Within DFT-r2SCAN, Co$_9$MnV$_2$ [No. 123] is found to have a nearest neighbours (V–Co) of 2.48 Å, a nearest neighbours (Co–Co) of 2.49 Å and a nearest neighbours (Mn–Co) of 2.50 Å.

Within DFT-r2SCAN, Hf2Pt3 [I4/mmm] is found to have a colour CIELAB (L*) of 66, a colour CIELAB (a*) of -5, a colour CIELAB (b*) of -5 and a colour CIELAB (C*) of 7.

Within r²SCAN+rVV10, C$_{14}$H$_8$S$_4$ [No. 2] is found to have an electron density of states mass of 7.2 m_e, an effective density of conduction states at 300 K of 4.8e+20 per cm³, a distance to the next conduction band of 0.00 eV, a hole mass of 6.8 m_e, a hole density of states mass of 7.4 m_e and an effective density of valence states at 300 K of 5.1e+20 per cm³.

Within DFT-r2SCAN, Zn$_8$Ir$_4$La [No. 139] is found to have a plasma frequency of 4.47 eV, a rms Fermi velocity of 5.98 ×10⁵ m/s, a resistivity times mean free path of 16.0 ×10⁻¹⁶ Ω m², a lowest plasma frequency of 3.61 eV, a highest plasma frequency of 4.84 eV and a resistivity times mean free path along best axis of 14.4 ×10⁻¹⁶ Ω m².

C3H18N3Na3O9S3 [R-3] was studied in r²SCAN+rVV10, where its electron density of states mass equals 16 m_e, its effective density of conduction states at 300 K equals 1.6e+21 per cm³, its distance to the next conduction band equals 0.00 eV, its hole mass equals 38 m_e, its hole density of states mass equals 15 m_e and its effective density of valence states at 300 K equals 1.4e+21 per cm³.

K2RuO3(OH)2 [P212121] was studied in DFT-r2SCAN, where its mean Bader charge (K) equals 0.88 e, its mean Bader charge (Ru) equals 2.17 e, its mean Bader charge (O) equals -1.02 e and its mean Bader charge (H) equals 0.59 e.

Within DFT-r2SCAN, MgZrNiIr [F-43m] is found to have a permittivity at 633 nm (ε1) of 1.3 and a permittivity at 633 nm (ε2) of 9.7.

Within DFT-r2SCAN, NbBa$_2$N$_3$ [No. 15] is found to have a bulk over shear modulus of 2.16, a longitudinal sound speed of 4.40 km/s, a transverse sound speed of 2.35 km/s, a mean sound speed of 2.63 km/s, a Debye temperature of 287 K and a minimum lattice thermal conductivity of 0.68 W/(m K).